N12 run on Zr₃Co₂Au (P4/mmm), neutral Zr on the Co site, vs. pure elements, 24 atoms/cell (remark: doubtful: it includes the strain energy of another functional's geometry) finished: E_f = 2.04 eV
vdW-DF-cx run on WNi₇ (P-6m2), Co-on-Ni substitution (site 3 of 3), on 1 of 21 sublattice sites (remark: doubtful: it includes the strain energy of another functional's geometry) finished: ΔE_sub = 0.13 eV
r²SCAN run on YCu₂Ga₂(100) surface (P4/nmm), 6.1 Å slab finished: calculated band gap = 0.00 eV
N12 run on ScInZnSe₃(010) surface (P2₁/m), 7.7 Å slab finished: ionization potential (IP) = 4.65 eV
r²SCAN run on chalcopyrite-type zinc tin antimonide, Fe-on-Sn substitution, on 1 of 8 sublattice sites finished: unit-cell edge length a = 6.280 Å, cell length c = 12.56 Å, average distance from the impurity site to the 4 nearest atoms = 2.623 Å, lattice volume change on a per-atom basis = -1.855 %
HSE run on YAgSeTe (C2/m) finished: calculated band gap = 2.29 eV
r²SCAN run on ordered Ga₀.₇₅Al₀.₂₅P₀.₅Sb₀.₅ (Amm2) finished: unit-cell edge length a = 4.099 Å, unit-cell parameter b = 8.189 Å, cell length c = 11.63 Å
r²SCAN run on BaIr₂PdGa₄ (R-3m), neutral Ga vacancy (10-fold site), vs. pure elements, 32 atoms/cell finished: E_f = 1.49 eV
HSE run on NiAs-type cobalt monoantimonide(11-20) surface (P6₃/mmc), 5.7 Å slab finished: calculated band gap = 0.00 eV
vdW-DF3-opt1 run on BaPtZn (P6₃/mmc), La-on-Ba substitution, on 1 of 8 sublattice sites finished: ΔE_sub = -0.23 eV
r²SCAN+rVV10 run on Ba₇Tl₁₂Zn₂S₁₄ (P1), two solute atoms near each other finished: minimum Zn–Zn separation = 2.494 Å
r²SCAN+SOC run on TaPd (P4/nmm), Sb substituting for Ta, 1 in 16 finished: ΔE_sub = 0.34 eV
r²SCAN+SOC run on VRh(100) surface (Cmmm), 11.5 Å slab finished: density of states within about 0.2 eV of the Fermi energy = 1.082 states/eV per atom
GGA-PBEsol run on Sc₂In₂S (R-3m) finished: bulk elastic modulus = 70 GPa
HISS run on ScIrGa(100) surface (Pnma), 6.3 Å slab finished: density of states within about 0.2 eV of the Fermi energy = 0.488 states/eV per atom
r²SCAN run on orthorhombic ruthenium diboride(100) surface, 4.3 Å slab finished: work function φ = 4.90 eV
GGA-PBEsol run on UNiO4 (Imma) finished: highest spin moment of any atom = 1.457 Bohr magnetons
SOGGA run on Sc₂Ge (P4/nmm) finished: density of states within about 0.4 eV of the Fermi energy = 0.914 states/eV per atom
r²SCAN run on Ti2GaN (P63/mmc), Bi substituting for Ti, 1 in 16 finished: ΔE_sub = 5.62 eV
PET-OMAD-S (machine-learned potential) run on TiIrAu (C2/m) finished: Voigt–Reuss–Hill shear modulus = 67.04 GPa, VRH-averaged elastic modulus E = 179.8 GPa, Poisson's ratio (Voigt–Reuss–Hill average) = 0.341, longitudinal sound speed in the polycrystalline material = 4.213 km s⁻¹, polycrystalline transverse sound velocity = 2.068 km s⁻¹, ΘD (elastic) = 277.7 K
r²SCAN+rVV10+SOC run on ordered In₀.₅Ga₀.₁₂₅Al₀.₃₇₅N (Pm), neutral native Al interstitial, vs. pure elements, 32 atoms/cell (remark: doubtful: it includes the strain energy of another functional's geometry) finished: E_f = 3.79 eV
DSH run on SrPdBi₂O₆ (R3) finished: calculated largest gap near EF = 2.725 eV, calculated occupied-unoccupied gap = 2.725 eV
r²SCAN run on CaPtSn (P31m), neutral interstitial C, 27-atom supercell finished: largest atomic shift in the host crystal = 0.245 Å
HSE run on SrScCuSeTe₂ (Cmcm), neutral Cu on the Se site, vs. pure elements, 36 atoms/cell (remark: doubtful: it includes the strain energy of another functional's geometry) finished: E_f = 4.45 eV
LDA run on Hf2N2Se (Immm), (100) surface, 7.1 Å film finished: electron affinity χ = 2.89 eV
HISS run on K2CdSnS4 (C2), (100) surface, 10.6 Å film finished: ionization potential (IP) = 6.74 eV
GGA-PBEsol run on alpha-gallium sesquioxide, P-on-O substitution, on 1 of 24 sublattice sites finished: net spin magnetic moment per cell = 1 Bohr magnetons, highest spin moment of any atom = 0.331 Bohr magnetons
HSE03 run on Ni2Ge3O8 (C2/m), (110) surface, 4.9 Å film finished: ionization potential (IP) = 7.48 eV
PET-OMat-S (machine-learned potential) run on vacancy-ordered double perovskite K₂RuBr₆, Se-on-Br substitution, on 1 of 24 sublattice sites finished: ΔE_sub = 1.19 eV
HSE run on NaIBr3 (P-1), S substituting for Br (3-fold site), 1 in 18 (remark: doubtful: it includes the strain energy of another functional's geometry) finished: ΔE_sub = 1.67 eV
r²SCAN run on Mg4La2PtAg (Amm2), (010) surface, 6.6 Å film finished: calculated band gap = 0.00 eV
GGA-PBEsol run on CoFe (P4mm), neutral Co vacancy (site 3 of 4), 32-atom cell, Co-rich finished: E_f = 1.72 eV